Formula, Case, Method, Remark, Onset of the O K-edge absorption (where the cross-section reaches 0.25 Mb) [eV], Centroid of the O K-edge absorption (over 528 to 548 eV) [eV], Peak energy of the O K-edge absorption (1st of 3 peaks) [eV], Peak energy of the O K-edge absorption (2nd of 3 peaks) [eV], Peak energy of the O K-edge absorption (3rd of 3 peaks) [eV]
amorphous InGaZnO4 (cooled at 270 K/ps), "O atom (neighbours Zn at 1.93 Å (which has 4 O), Zn at 1.98 Å (5 O), Ga at 2.07 Å (6 O), In at 2.11 Å (6 O)), defect-free, quenched sample 1, 1 eV broadening, energy scale calibrated to ZnO's measured peak", LAK with a full core hole on r2SCAN geometries, such values missed their lab check; a learned potential made the glass, 532.30, 538.54, 534.8, 538.8, 541.7